DFT results

formula & symmetry & case & theory & remark & γ_surf [J/m²] \\
\hline
SmGeO & R-3m & (10-17) surface & DFT-r2SCAN & - & 0.9 \\
Sc5O7 & C2/m & (31-1) surface & DFT-r2SCAN & - & 1.3 \\
Ba5O2P2 & #46 & (110) facet & DFT-r2SCAN & - & 0.6 \\
Ba2Pd17 & #166 & (10-11) facet & DFT-r2SCAN & - & 1.2 \\
RhSSn & #14 & (010) facet & DFT-r2SCAN & - & 1.1 \\
AlCY & #63 & (150) facet & DFT-r2SCAN & - & 1.4 \\
Ga2GeSe & #122 & (110) facet & DFT-r2SCAN & - & 0.6 \\
Ti5Si4 & Pnma & (021) surface & DFT-r2SCAN & - & 2.1 \\
N4ZnZr6 & #63 & (001) facet & DFT-r2SCAN & - & 2.0 \\
Al7La3Ni4 & #12 & (001) facet, no spin & r2SCAN+rVV10 & perhaps lowered by a distortion & 1.4 \\
Fe4Ga13 & #12 & (001) facet & DFT-r2SCAN & - & 0.9 \\
Co3GaNb2 & #194 & (11-22) facet & DFT-r2SCAN & - & 2.5 \\
α-titanium aluminum carbide 312 & - & (10-10) facet & DFT (LDA) & - & 2.5 \\
indium tellurate & #136 & (110) facet & DFT-r2SCAN & - & 1.3 \\
Cu3Pd4Sb & #51 & (100) facet & r2SCAN+rVV10 & - & 1.5 \\
lithium strontium orthosilicate & #152 & (0001) facet & DFT-r2SCAN & - & 1.2 \\
1T-nickel ditelluride & - & (0001) facet, no spin & r2SCAN+rVV10 & - & 0.3 \\
Ba9In4 & I4/m & (110) surface & DFT-r2SCAN & - & 0.5 \\
Cu11In9 & #10 & (10-2) facet & DFT-r2SCAN & - & 1.0 \\
Ni2O5Zn & #12 & (20-1) facet & DFT-r2SCAN & - & 0.5 \\
Zr2CuAs & P21/m & (11-2) surface & DFT-r2SCAN & - & 1.6 \\
SnTa2W & #131 & (221) facet & DFT-r2SCAN & - & 2.4 \\
La5Pb2Ru & #55 & (110) facet & r2SCAN+rVV10 & - & 1.0 \\
GaIr2Tb2 & #15 & (11-1) facet & DFT-r2SCAN & - & 1.3 \\